Within r2SCAN, V3Ni (space group Pm-3n) is found to have an atomic volume of 12.5 Å³ per atom.
Within r2SCAN, HfTa2C2 (space group Immm) is found to have a density of states within about 0.2 eV of the Fermi energy of 0.289 states/eV per atom.
The (010) surface of Ba2SrPd (space group Immm) (6.1 Å film) was studied in HSE06, where its theoretical band gap Eg equals 0.00 eV.
Within r2SCAN+D3(BJ)-ATM, Y substituting for Nb (site 2 of 2) in NbSe2 (space group P63/mmc) (1 in 12) is found to have a substitutional energy of -0.76 eV.
Within r2SCAN+D3(BJ)-ATM, the (10-10) surface of Sc2TiB6 (space group P6/mmm) (18.5 Å film) is found to have a theoretical band gap Eg of 0.00 eV.
Fe2SnPb3 (space group Fmm2) was studied in r2SCAN, where its formation energy per atom equals 0.25 eV per atom.
Within PBEsol, TaW₇ (space group P4̄m2) is found to have a density of states within about 0.4 eV of the Fermi energy of 0.512 states/eV per atom.
Experiment gives MnNi3 (Pm-3m) an ordered moment of 3.18 μB (powder, for Mn, ordered, W = 0.905, neutron diffraction). L12 MnNi₃ was studied in TM, where its density of states within about 0.4 eV of the Fermi energy equals 0.895 states/eV per atom, its spin polarization near EF equals 1.15 % and its maximum site-projected spin moment equals 3.352 μ_B.
A neutral missing Pt atom (next to 8 Al, 5 Pt and 1 Ru) in RuRhPt₂Al₄ (space group P4mm) (supercell size: 32 atoms) was studied in r2SCAN, where its density of states within about 0.4 eV of the Fermi energy equals 0.286 states/eV per atom.
In₃GaSe₂S₂ (space group P3m1) was studied in HSE06+D3(BJ), where its theoretical widest band gap in the vicinity of the Fermi level equals 1.400 eV and its theoretical electronic gap between occupied and empty levels equals 1.400 eV.
Ba₃Ga₂Ge₂ (space group Immm) was studied in PET-OMat-S (machine-learned potential), where its Hill shear modulus equals 18.83 GPa, its aggregate Young's modulus Y (VRH) equals 46.91 GPa, its ν_VRH equals 0.246, its polycrystalline P-wave velocity equals 3.289 km/s, its aggregate shear-wave velocity VS equals 1.909 km/s and its Debye temperature derived from elastic moduli equals 198.7 K.
A Sb-on-As substitution in Rb₂SrCaAs₂ (space group P4̄m2) (1/8 substitution) was studied in PET-OMat-S (machine-learned potential), where its substitutional energy equals 0.12 eV.
A neutral missing Al atom (next to 6 Al, 2 Pt, 4 Rh and 2 Ru) in RuRhPtAl₃ (space group Amm2) (24-atom supercell, elemental reference states) was studied in PBEsol, where its energy of formation equals 2.94 eV.
Within r2SCAN, A15 V₃Pt is found to have a density of states within about 0.4 eV of the Fermi energy of 1.153 states/eV per atom.
Within vdW-DF-C09, the (010) surface of La2ZnIrO6 (space group P21/c) (11.5 Å film) is found to have a density of states within about 0.2 eV of the Fermi energy of 0.471 states/eV per atom, a spin polarization near EF of -65.01 % and a maximum site-projected spin moment of 0.570 μ_B.
Within SCAN+rVV10, a (100)-oriented surface of Ca₂LaIr (space group Pnma) (slab thickness = 11.3 Å) is found to have a density of states within about 0.2 eV of the Fermi energy of 0.999 states/eV per atom.
Within optB88-vdW, an Au-on-Ta substitution in 2Ha-tantalum diselenide (1/8 substitution) (remark: doubtful: it includes the strain energy of another functional's geometry) is found to have a substitutional energy of 2.87 eV.
The (110) surface of MgZrRhIn (space group F-43m) (4.6 Å film) was studied in HSE06, where its theoretical band gap Eg equals 0.00 eV.
Within PBEsol, the neutral O interstitial in Fr₃IrF₆ (space group Fm3̄m) (supercell size: 30 atoms) (remark: doubtful: differences from other cells or methods may come from unequal k-meshes, smearings or other settings) is found to have a maximum site-projected spin moment of 0.942 μ_B.
Neutral Nb on the Ru site in Ta₂NbWRu₂ (space group Cmmm) (24-atom supercell, elemental reference states) was studied in r2SCAN, where its energy of formation equals 0.07 eV.
An I-on-Se substitution in a sheet of VSe₂ (vanadium diselenide) (x_I = 12.5%) was studied in PBEsol (remark: doubtful), where its electron work function equals 4.86 eV.
A Be-on-N substitution in AgNCO (space group P2₁/m) (1/12 substitution) was studied in RS-DDH (remark: doubtful), where its theoretical widest band gap in the vicinity of the Fermi level equals 2.268 eV.
Within HSE06, BaHfS₃ (barium hafnium sulfide) (space group R3̄c) is found to have a theoretical widest band gap in the vicinity of the Fermi level of 1.968 eV and a theoretical electronic gap between occupied and empty levels of 1.968 eV.
Within PBEsol, a (101)-oriented surface of IrAuSn₄ (space group P4/mmm) (slab thickness = 3.8 Å) is found to have a theoretical band gap Eg of 0.00 eV.